With r2SCAN+rVV10, we obtain for the etch step (*Si)2(*SiH)Si• + Br2(g) → (*Si)2(*SiH)SiBr + Br(g) (the dangling bond taking Br from Br2) on hydrogen-passivated Si(100)-2×1 surface with one hydrogen atom on each dimer atom (1.18 nm² cell) a length of the new Si-Br bond in the product of 2.25 Å.